{"formula": "Mg2IrPt", "sg": "Fm-3m", "xc": "DFT (PBEsol)", "resistivity of a square wire of width 8 nm at room temperature [μΩ-cm]": 12.5}
{"formula": "KCu2S2", "sg": "P-3m1", "xc": "DFT (PBEsol)", "resistivity of a square wire of width 8 nm at room temperature [μΩ-cm]": 43.6}
{"formula": "fluorite-type AuIn2", "xc": "DFT (PBEsol)", "resistivity of a square wire of width 8 nm at room temperature [μΩ-cm]": 19.0}
{"formula": "MgNiGe", "sg": "P4/nmm", "xc": "DFT (PBEsol)", "resistivity of a square wire of width 8 nm at room temperature [μΩ-cm]": 24.3}